Relaxed structures from a DFT study of the reaction SiH3N(CH3)2* → N(CH3)2* + SiH3* on Si-terminated tetragonal WSi2(112) precovered with 14.5 F per nm²

They can include metastable forms and reference structures, such as a clean host or a free molecule. Learned potentials proposed many of the starting structures, and made any amorphous part.

A slab (F18Si60W24), relaxed in rev-vdW-DF2 with the first 48 atoms held:
102
Lattice="12.8777 0 0 -3.2607 9.6582 0 0 0 25" pbc="T T F"
Si 3.079 3.092 6
Si 9.518 3.092 6
Si -0.154 6.311 6
Si 6.285 6.311 6
Si 3.051 9.531 6
Si 9.49 9.531 6
Si 5.51 2.3 6.67
Si 11.949 2.3 6.67
Si 2.276 5.519 6.67
Si 8.715 5.519 6.67
Si -0.957 8.739 6.67
Si 5.482 8.739 6.67
W 1.479 1.485 7.322
W 7.918 1.485 7.322
W 4.685 4.705 7.322
W 11.124 4.705 7.322
W 1.451 7.924 7.322
W 7.89 7.924 7.322
Si 3.887 0.671 7.973
Si 10.326 0.671 7.973
Si 0.654 3.89 7.973
Si 7.093 3.89 7.973
Si 3.86 7.109 7.973
Si 10.299 7.109 7.973
Si 3.085 3.098 8.643
Si 9.524 3.098 8.643
Si -0.148 6.317 8.643
Si 6.29 6.317 8.643
Si 3.057 9.537 8.643
Si 9.496 9.537 8.643
W 5.493 2.283 9.294
W 11.932 2.283 9.294
W 2.26 5.503 9.294
W 8.699 5.503 9.294
W -0.973 8.722 9.294
W 5.465 8.722 9.294
Si 1.462 1.468 9.946
Si 7.901 1.468 9.946
Si 4.668 4.688 9.946
Si 11.107 4.688 9.946
Si 1.435 7.907 9.946
Si 7.874 7.907 9.946
Si 3.893 0.676 10.616
Si 10.332 0.676 10.616
Si 0.66 3.896 10.616
Si 7.099 3.896 10.616
Si 3.866 7.115 10.616
Si 10.304 7.115 10.616
W 9.49 3.084 11.223
W -0.171 6.305 11.244
W 3.041 9.516 11.248
W 3.064 3.082 11.285
W 6.281 6.29 11.322
W 9.505 9.513 11.29
Si 5.525 2.235 11.861
Si 11.859 2.283 12.022
Si 2.197 5.508 12.005
Si 8.704 5.459 12.005
Si -0.955 8.692 11.996
Si 5.427 8.725 12.027
Si 7.934 1.47 12.505
Si 11.098 4.706 12.495
Si 1.455 7.91 12.498
Si 7.902 7.935 12.545
Si 1.474 1.476 12.639
Si 4.606 4.659 12.609
W 10.311 0.672 13.121
W 3.969 0.707 13.175
W 0.617 3.95 13.187
W 3.881 7.139 13.228
W 10.335 7.159 13.215
W 7.119 3.857 13.255
Si 3.061 3.01 13.85
Si 6.078 6.056 13.892
Si 9.371 9.493 13.862
Si 5.468 2.378 14.311
Si 2.511 9.05 14.324
Si -0.699 5.719 14.377
Si 9.094 2.411 14.458
Si 2.061 4.756 15.004
Si -1.234 8.224 15.006
F -0.316 2.858 15.11
Si 8.415 4.874 15.111
F 2.972 6.14 15.14
F 9.24 6.33 15.071
Si 4.974 8.43 15.069
F 6.404 9.264 15.088
F -0.346 9.637 15.05
F 7.295 0.249 15.173
F 9.918 3.994 15.22
F 6.761 6.78 15.241
F 0.218 7.259 15.181
Si -0.021 1.324 15.632
F -1.03 5.346 15.923
F 2.068 8.742 15.859
F 8.724 2.05 16
F 1.322 1.533 16.465
F -1.776 8.218 16.506
F 1.816 4.471 16.552
F 7.97 4.825 16.633
F 4.826 7.964 16.58
F 11.727 1.037 16.707
